First-principles data

Calculations on an As–C defect pair (As_Si–C_O) in alpha-quartz SiO2 (P3221) (overall spin moment 1 μB when the defect charge is 0, 0 μB when it is -1) with HSE06 hybrid DFT (remark: it has rearranged away from the named sites; such barriers missed their lab check, and real ones can be far lower) yield a classical electron trapping barrier from configuration-coordinate potential energy curves, defect charge 0 before capture of 0.37 eV and a nonradiative electron capture barrier in the Marcus approximation, charge state 0 before capture of 0.37 eV.

With B3LYP-D4/C-PCM, we obtain for the transition state in the aqueous cleavage of the Si-N bond of Si(CH3)3-NHSiH3 (a cluster model of SiCN) by HF with HCl (3 further explicit waters, etchant at 1 mol/L, its parts already together, direct path with no adduct; at this point: Si-F forms, Si-N breaks and 2 H transfers) an internuclear distance of the scissile Si–N bond to the leaving group of 1.996 Å, an imaginary frequency magnitude of 216 cm^-1, a d(Si–F) of the forming bond of 2.145 Å and an attack angle relative to the bond to the leaving group of 178 degrees.